Simulation summary

MnPt9Sc2 (I4/mmm), I4/mmm order with 67% unlike pairs / r2SCAN+rVV10 (remark: not the ground state) / density of states within about 0.4 eV of the Fermi level 0.709 states/eV per atom / spin polarisation near the Fermi level 11.96 % / largest spin moment on one atom 4.237 μB
Pb3Si3Sn2 (Amm2), +1.5% biaxial strain in the (001) plane / DFT (PBEsol) / energy relative to the unstrained cell 2.665 meV/atom / mean in-plane stress, positive in tension 0.895 GPa
AgMgPd2 (P4/mmm) / MS1 (remark: doubtful: it relaxed to a cell whose proportions differ from the given one's by over 8%) / density of states within about 0.2 eV of the Fermi level 0.384 states/eV per atom / mean Fermi velocity 6.297 10⁵ m/s
In2NZr6 (P4/mmm), +0.5% uniaxial strain along [110] / DFT (PBEsol) / calculated band gap 0.0 eV
KNaO4Zn3 (Cm), +0.75% biaxial strain in the (001) plane / r2SCAN meta-GGA / longest distance from Zn to its first shell of neighbours 2.042 Å / strain normal to the (001) plane -1.052 %
Cd2Mg2S5Zn (Cm) / HSE06+BSE / refractive index at 589 nm with excitons 2.509
MgCd3Te4 (I-42m), +1.5% biaxial strain in the (110) plane, other dimensions held / PBEsol+D3(BJ) / calculated band gap 0.9 eV
CrH6Na3 (C2/m) / HSE06 hybrid DFT / calculated band gap 4.5 eV
CH3N3O2S (P-1) / HSE06+D3 / mean electron mass 4.53 electron masses
C6H4BCl3N2Se (C2/m), at 3 GPa / rVV10 / calculated smallest direct gap 1.265 eV
NiP3Si2 (Cc) / PBEsol+DMFT / largest lasting moment of a d shell in the paramagnet 0.139 μB / largest instantaneous moment of a d shell 0.987 μB / mass enhancement of the quasiparticles 1.272
Ta4Ni (Fmmm) / DFT (PBEsol) / volume 16 Å³ per atom
GeSe2 (R-3m) / r2SCAN+D3(BJ) / density of states within about 0.2 eV of the Fermi level 0.271 states/eV per atom / mean Fermi velocity 3.138 10⁵ m/s
BaGa2Ir (P6_3/mmc) / LAK (remark: doubtful: it includes the strain energy of another functional's geometry) / energy relative to the Cmcm structure 2.42 meV/atom
IrTa4Zn3 (Pmmm) / HSE06 hybrid DFT / density of states within about 0.2 eV of the Fermi level 0.361 states/eV per atom / shear modulus (Hill average) 79.35 GPa / Young's modulus (Hill average) 209.1 GPa / Poisson's ratio (Hill average) 0.318 / longitudinal speed of sound in a polycrystal 4.520 km/s / transverse speed of sound in a polycrystal 2.337 km/s
Ge5Si8C (R3m), -3% biaxial strain in the (0001) plane / r2SCAN meta-GGA / density of states within about 0.4 eV of the Fermi level 0.081 states/eV per atom / energy relative to the unstrained cell 25.09 meV/atom / mean in-plane stress, positive in tension -7.024 GPa